First-principles data

Task: estimate the r2SCAN result for Tl2P2S6 (space group Immm).
Answer: highest polar longitudinal frequency 669 cm-1